Computed values

Compound; Symmetry; Case; Method; Remark; Result
MgCo4O5; I-4m2; -; PET-OMat-S (machine-learned potential); -; lowest optical-branch frequency at the BZ center (negative for an imaginary mode) 92.06 cm^-1
ordered In0.5Al0.5P; P-4m2; -; DFT-PBEsol; -; "lowest optical-branch frequency at the BZ center (negative for an imaginary mode) 96.48 cm^-1; ε_∞ (isotropic average) 9.543"
ordered Ge0.75Si0.25; P-4m2; +1% uniaxial deformation along [001]; DFT (r2SCAN); -; lowest optical-branch frequency at the BZ center (negative for an imaginary mode) 95.78 cm^-1
BaAuInAs2; P3m1; -; MACE-MPA-0 (machine-learned potential); -; lowest optical-branch frequency at the BZ center (negative for an imaginary mode) 44.69 cm^-1
antiperovskite Ca3PbO; Pm-3m; -; revPBE+D3(BJ); -; lowest optical-branch frequency at the BZ center (negative for an imaginary mode) 107.3 cm^-1
pyrite-type PdS2; Pa-3; -; DFT-PBE; -; lowest optical-branch frequency at the BZ center (negative for an imaginary mode) 89.27 cm^-1
In2O; Pn-3m; -; SevenNet-l3i5 (machine-learned potential); -; lowest optical-branch frequency at the BZ center (negative for an imaginary mode) -102.0 cm^-1
Hg3Bi2; P-3m1; -; PET-OMAD-S (machine-learned potential); doubtful: it relaxed to a cell whose proportions differ from the given one's by over 8%; lowest optical-branch frequency at the BZ center (negative for an imaginary mode) 37.69 cm^-1
1T-TiSe2; P-3m1; at 1.5 GPa; PBE+D3(BJ); -; lowest optical-branch frequency at the BZ center (negative for an imaginary mode) 142.9 cm^-1
ordered AlP0.25As0.75; Amm2; -; DFT-PBE; -; "lowest optical-branch frequency at the BZ center (negative for an imaginary mode) 74.63 cm^-1; ε_∞ (isotropic average) 9.171; zero-frequency electronic refractive index (directional average) 3.028"
YAlSc8Ga2N12; C2/m; -; PET-OMat-S (machine-learned potential); -; lowest optical-branch frequency at the BZ center (negative for an imaginary mode) 86.05 cm^-1
SrSiP2; P3m1; -; rVV10; -; lowest optical-branch frequency at the BZ center (negative for an imaginary mode) -29.64 cm^-1
ScN; P6_3mc; lattice fixed to that of InN; SevenNet-l3i5 (machine-learned potential); -; lowest optical-branch frequency at the BZ center (negative for an imaginary mode) 152.5 cm^-1
CaCr2PAs; I4mm; -; MACE-MPA-0 (machine-learned potential); doubtful: it relaxed to a cell whose proportions differ from the given one's by over 8%; lowest optical-branch frequency at the BZ center (negative for an imaginary mode) 35.24 cm^-1
brucite MgH2O2; P-3m1; +4.5% shear strain between [0001] and [1-100]; PBE+D3(BJ); -; lowest optical-branch frequency at the BZ center (negative for an imaginary mode) 280.1 cm^-1
SnGeSiN4; Pm; -; PET-OMAD-S (machine-learned potential); -; lowest optical-branch frequency at the BZ center (negative for an imaginary mode) 75.51 cm^-1
B19 TiPd; Pmma; +4.5% uniaxial strain along [010], other dimensions held; DFT (r2SCAN); -; lowest optical-branch frequency at the BZ center (negative for an imaginary mode) 74.08 cm^-1
LaScSi2O7; C2; lattice fixed to that of LuScSi2O7; DFT-PBE; -; lowest optical-branch frequency at the BZ center (negative for an imaginary mode) 56.01 cm^-1
BaCdBiF; P4/nmm; +2% uniaxial strain along [001], other dimensions held; DFT (r2SCAN); -; lowest optical-branch frequency at the BZ center (negative for an imaginary mode) 35.27 cm^-1
monoclinic AlNbO4; C2/m; -4.5% isotropic strain within the (001) plane; SevenNet-l3i5 (machine-learned potential); -; lowest optical-branch frequency at the BZ center (negative for an imaginary mode) 123.3 cm^-1
ZnInGe; F-43m; -; DFT (LDA); -; lowest optical-branch frequency at the BZ center (negative for an imaginary mode) 95.30 cm^-1
CoPtPd; P3m1; -; PET-OMat-S (machine-learned potential); -; lowest optical-branch frequency at the BZ center (negative for an imaginary mode) 73.60 cm^-1
Ge2Si9C; P3m1; -; GFN1-xTB (tight binding); -; lowest optical-branch frequency at the BZ center (negative for an imaginary mode) -48.51 cm^-1
cubic RbPbI3; Pm-3m; -; DFT-PBEsol; -; "lowest optical-branch frequency at the BZ center (negative for an imaginary mode) -32.15 cm^-1; birefringence Δn (n_e − n_o) 0.000"
L12 LaSn3; Pm-3m; +0.75% uniaxial deformation along [001]; PET-MAD-S 1.6 (machine-learned potential); -; lowest optical-branch frequency at the BZ center (negative for an imaginary mode) 41.90 cm^-1
chalcopyrite CdSiAs2; I-42d; -; DFT-PBE; -; lowest optical-branch frequency at the BZ center (negative for an imaginary mode) 45.51 cm^-1
Li2TaPO6; P4/m; -; PET-OMAD-S (machine-learned potential); -; lowest optical-branch frequency at the BZ center (negative for an imaginary mode) -512.7 cm^-1
TaSiCSn; P3m1; -; PET-MAD-S 1.6 (machine-learned potential); -; lowest optical-branch frequency at the BZ center (negative for an imaginary mode) -37.56 cm^-1
HgMgSeTe; R3m; +4.5% [11-20]/[0001] shear strain; DFT-PBEsol; -; lowest optical-branch frequency at the BZ center (negative for an imaginary mode) 28.89 cm^-1
PtBi4; P4/nbm; -; PET-OMat-S (machine-learned potential); -; lowest optical-branch frequency at the BZ center (negative for an imaginary mode) 41.30 cm^-1
ordered Al0.75In0.25P; P-43m; -; DFT-PBEsol; -; lowest optical-branch frequency at the BZ center (negative for an imaginary mode) 91.20 cm^-1
ZrN; P6_3/mmc; -; DFT-PBEsol; -; lowest optical-branch frequency at the BZ center (negative for an imaginary mode) 187.2 cm^-1